First-principles data

Task: estimate the HSE06 result for BaPt2Zn2 [I4/mmm] (at 3 GPa).
Answer: volume per atom 20.5 A^3/atom

Task: estimate the PBEsol result for SrGa3Al [I4mm].
Answer: ρλ product along [001] 50.54 10⁻¹⁶ Ω m²

Task: estimate the PBEsol result for Ca2Rh3Al [R-3m] (remark: without LO-TO splitting).
Answer: highest-frequency Γ mode without LO–TO splitting 350 cm^-1

Q: What does PET-MAD-S 1.6 (machine-learned potential) give for Mo4Pt [R-3m]?
A: The elastic stiffness coefficient c44 is 71.48 GPa, the ν_VRH is 0.343, the longitudinal sound velocity vl (polycrystalline) is 5.124 km s⁻¹, the transverse acoustic velocity vT in polycrystalline form is 2.505 km s⁻¹ and the θD from the mean sound velocity is 334.8 K.

Task: estimate the PBEsol result for ordered Ba0.5Sr0.5Bi5 [C2/m] (+6.75% shear strain between [010] and [100]) (remark: doubtful).
Answer: elastic strain energy 5.793 meV/atom

Task: estimate the r2SCAN+D3(BJ) result for ZrTa3Si4Te4 [I4mm].
Answer: volume per atom 21.2 A^3/atom

Q: What does r2SCAN give for Sr3Ag2Sn2P4 [P-3m1] (remark: without LO-TO splitting)?
A: The highest-frequency Γ mode without LO–TO splitting is 291 cm^-1.

Q: What does PBEsol give for Na2HgSiS2Se2 [Fmm2]?
A: The lowest ω_opt(Γ) (< 0 if imaginary) is 28.48 cm^-1.